erbium chromium oxide (ErCrO4) (I41/amd, tetragonal) by r²SCAN+U → density ρ 6.12 g cm⁻³, energy above the lowest-energy combination of other phases -11 meV atom⁻¹